When the Al_Ge defect (site 2 of 4) in Ge4Si (No. 12) (substituted fraction x = 1/24) is calculated with r2SCAN (remark: doubtful: it includes the strain energy of another functional's geometry), the substitution energy is 0.24 eV.
When the Ge_As defect in Al3NPAs (No. 156) (with 25% germanium) is calculated with LAK, the calculated gap between filled and empty levels is 0.000 eV.
When the (11-20) surface of HgZnSSe (R3m) (4.1 Å film) is calculated with LDA, the calculated smallest direct gap is 2.094 eV.
We ran PBEsol on the (10-10) surface of TiSiC2 (P63mc) (11.2 Å film) and found that its ionization energy is 4.92 eV.